hcp ruthenium, uniaxial strain ε = -1% along [1$\bar{1}$00] | LDA (VWN)+SOC | density of states within about 0.2 eV of the Fermi level: 0.801 states/eV per atom | mean Fermi velocity: 6.521 10⁵ m/s
Ru$_{2}$CdAl$_{3}$ (Cmmm) | DFT (PBEsol) | density of states within about 0.2 eV of the Fermi level: 0.342 states/eV per atom | Drude plasma energy (mean over directions): 4.456 eV | resistivity times mean free path, ρλ (mean over directions): 14.73 10⁻¹⁶ Ω m²
Y$_{2}$CuAg (Amm2) | r2SCAN meta-GGA | density of states within about 0.2 eV of the Fermi level: 0.820 states/eV per atom | mean Fermi velocity: 3.532 10⁵ m/s
CoTe5 (P2/m), at 3 GPa | HISS | density of states within about 0.2 eV of the Fermi level: 0.463 states/eV per atom
Zr$_{3}$Mo (Immm) | rMS-RPBEl | density of states within about 0.2 eV of the Fermi level: 1.048 states/eV per atom | mean Fermi velocity: 3.669 10⁵ m/s
CeCoGe$_{3}$ (I4mm), uniaxial strain ε = +0.5% along [100] | r2SCAN+SOC | density of states within about 0.2 eV of the Fermi level: 1.204 states/eV per atom | energy relative to the unstrained cell: 0.223 meV/atom | uniaxial stress, positive in tension: 0.776 GPa
CuZr$_{2}$Sb$_{3}$ (P$\bar{4}$m2) | HSE06 hybrid DFT | density of states within about 0.2 eV of the Fermi level: 0.297 states/eV per atom
Ti$_{2}$Mo$_{2}$Pt (I4/mmm) | vdW-DF2 | density of states within about 0.2 eV of the Fermi level: 0.631 states/eV per atom
TaCu$_{2}$Al (P4/mmm) | MS2 | density of states within about 0.2 eV of the Fermi level: 0.480 states/eV per atom | mean Fermi velocity: 5.988 10⁵ m/s
Ni6InSb (P-6m2) | DFT-LDA | density of states within about 0.2 eV of the Fermi level: 0.626 states/eV per atom
Hf$_{2}$AgGa (Fm$\bar{3}$m) | DFT (PBEsol) | density of states within about 0.2 eV of the Fermi level: 0.413 states/eV per atom | mean Fermi velocity: 2.365 10⁵ m/s | elastic constant C11: 132.5 GPa | elastic constant C12: 133.0 GPa | elastic constant C44: 66.37 GPa
LaPd$_{4}$Zn (Cmmm), (100) plane strained biaxially by -4.5% | HSE06 hybrid DFT | density of states within about 0.2 eV of the Fermi level: 0.247 states/eV per atom | energy relative to the unstrained cell: 49.40 meV/atom | mean in-plane stress, positive in tension: -9.852 GPa
SrYZn$_{2}$Ga$_{2}$ (P$\bar{3}$m1) | HISS | density of states within about 0.2 eV of the Fermi level: 0.320 states/eV per atom
TaPt$_{2}$SSe$_{5}$ (P3m1), under 1 GPa | r2SCAN meta-GGA | density of states within about 0.2 eV of the Fermi level: 0.257 states/eV per atom
Ti$_{2}$CO (P4/mmm) | HSE06 hybrid DFT | density of states within about 0.2 eV of the Fermi level: 0.349 states/eV per atom | mean Fermi velocity: 7.206 10⁵ m/s
TaZrCN (Pmm2), same cell size and shape as HfZrCN | DFT (PBEsol) | density of states within about 0.2 eV of the Fermi level: 0.233 states/eV per atom
MoGe (Cmcm) | r2SCAN meta-GGA | density of states within about 0.2 eV of the Fermi level: 0.550 states/eV per atom | mean Fermi velocity: 3.729 10⁵ m/s | Drude plasma energy (mean over directions): 4.010 eV | resistivity times mean free path, ρλ (mean over directions): 13.80 10⁻¹⁶ Ω m²
bct indium | vdW-DF3-opt1 | density of states within about 0.2 eV of the Fermi level: 0.455 states/eV per atom | mean Fermi velocity: 14.60 10⁵ m/s
Hf2Ti2N3 (I4/mmm) | r2SCAN meta-GGA | density of states within about 0.2 eV of the Fermi level: 0.549 states/eV per atom
TiNbNi$_{2}$Zn$_{2}$ (P$\bar{3}$m1), +2% axial strain along [1$\bar{1}$00] at fixed cross-section | r2SCAN meta-GGA | density of states within about 0.2 eV of the Fermi level: 0.438 states/eV per atom | energy relative to the unstrained cell: 4.665 meV/atom | uniaxial stress, positive in tension: 5.465 GPa
Al3AgIrMo3 (P3m1, #156) | r2SCAN meta-GGA (remark: doubtful: the average over energy may be far from the value at the Fermi level itself, and can even change the other way) | density of states within about 0.2 eV of the Fermi level: 0.471 states/eV per atom
CrB-type scandium monosilicide | DFT-LDA | density of states within about 0.2 eV of the Fermi level: 0.545 states/eV per atom | mean Fermi velocity: 4.038 10⁵ m/s
MgRuSn (Pmmm) | r2SCAN meta-GGA | density of states within about 0.2 eV of the Fermi level: 0.433 states/eV per atom | mean Fermi velocity: 6.959 10⁵ m/s
NbRuAl$_{2}$ (P4/mmm) | MS0 | density of states within about 0.2 eV of the Fermi level: 0.574 states/eV per atom | mean Fermi velocity: 4.181 10⁵ m/s